First-principles data

We ran r²SCAN on Nb12InGa3 (Pmmm) and found that its average net Bader charge per Nb atom is 0.28 e, its average net Bader charge per In atom is -0.81 e and its average net Bader charge per Ga atom is -0.87 e. When hexagonal Na₃P (P6₃/mmc, #194) is calculated with r²SCAN, the Pugh's ratio B/G is 1.61, the longitudinal sound velocity v_L is 5.27 km/s, the S-wave velocity V_S is 3.07 km/s, the v_m is 3.41 km/s, the Debye temperature is 357 K and the amorphous limit of the lattice thermal conductivity is 0.78 W m⁻¹ K⁻¹. We ran r²SCAN on BaPdF4 (Fddd) and found that its main component V_zz of the EFG tensor at Ba is -7.97 ×10²¹ V/m², its quadrupole asymmetry parameter for barium is 0.00, its Ba quadrupolar coupling constant C_Q (absolute value) is 45.5 MHz, its highest NQR transition frequency for Ba is 22.8 MHz, its main component V_zz of the EFG tensor at F is 13.2 ×10²¹ V/m² and its quadrupole asymmetry parameter for fluorine is 0.07. When BaRhSb (P2₁/c, #14) is calculated with r2SCAN+rVV10, the Ba 5p orbital occupancy per atom is 6.0, the DOS-weighted average of E − E_F over occupied Ba 5p states is -13.73 eV, the Rh 4d orbital occupancy per atom is 8.7, the DOS-weighted average of E − E_F over occupied Rh 4d states is -2.17 eV, the Sb 5s orbital occupancy per atom is 1.7 and the DOS-weighted average of E − E_F over occupied Sb 5s states is -9.63 eV.